formula, symmetry, system, observed, theory, remark, result
TaWNb, #38, -, -, GGA-PBEsol, -, electronic density of states near the Fermi level (within about 0.2 eV) 0.938 states/eV per atom
Sc4In3N7, #166, "R-3m site ordering, fraction of unlike pairs = 14%", -, PET-OMAD-S (machine-learned potential), -, formation enthalpy -1.12 eV atom⁻¹
LuGaO3, #194, (0001)-plane biaxial strain: +1%, -, PET-OMAD-S (machine-learned potential), without LO-TO splitting, highest optical phonon frequency at Γ 634 cm-1
MgZn5S6, #8, at p = 8 GPa, -, MACE-MPA-0 (machine-learned potential), -, average volume per atom 18.8 A^3/atom
CoPt, #194, "AFM, alternating (10-10) planes", "CoPt (CuAuI type, P4/mmm): ordered moment = 1.6 μB (for Co, atomically ordered)", WC, -, electronic density of states near the Fermi level (within about 0.4 eV) 1.765 states/eV per atom; highest spin moment of any atom 1.602 μ_B
Zr2Ag, #139, at p = 1.5 GPa, -, GGA-PBEsol, -, electronic density of states near the Fermi level (within about 0.2 eV) 0.647 states/eV per atom; average band velocity magnitude at EF 4.248 10⁵ m/s
Cd4SSeTe2, #6, at p = 0.5 GPa, -, MACE-MPA-0 (machine-learned potential), -, average volume per atom 31.7 A^3/atom
Ba2AlTaO6, #123, (100)-plane biaxial strain: +1%, -, GGA-PBEsol, doubtful, electron effective mass 0.42 m₀